Calculated properties

- monoclinic ZrO2 [P21/c], N on O's site next to Nb on Zr's site, charge 0, on the O site with 4 Zr at 2.15 to 2.27 Å, atom: Nb with 1 N at 1.95 Å and 6 O at 1.97 to 2.26 Å, part of the defect: PBEsol ΔSCF on r2SCAN geometries (remark: such values missed their lab check, which had only other elements) core-level Nb 3d binding-energy shift (relative to Nb on Zr's site at charge +1) -0.85 eV
- monoclinic HfO2 [P21/c], La on Hf's site next to Nb on Hf's site, charge 0, atom: Nb with 7 O at 1.87 to 2.24 Å, part of the defect: r2SCAN ΔSCF (remark: such values missed their lab check, which had only other elements) core-level Nb 3d binding-energy shift (relative to Nb on Hf's site at charge +1) -0.34 eV, initial-state part of the Nb 3d shift (relative to Nb on Hf's site at charge +1) -0.37 eV, final-state (screening) part of the Nb 3d shift (relative to Nb on Hf's site at charge +1) 0.03 eV